a collision-limit estimate on PBE0-D3(BJ) predicts that the gas-phase reaction Ti(SiCl3)(NMe2)3 → Ti(NMe2)3 + SiCl3 (remark: not checked against measurements) has an upper-bound log10 k(p→∞) at 200 °C, with k in s⁻¹ of -11.0, an upper-bound log10 k(p→∞) at 300 °C, with k in s⁻¹ of -5.6 and an upper-bound log10 k(p→∞) at 400 °C, with k in s⁻¹ of -1.8.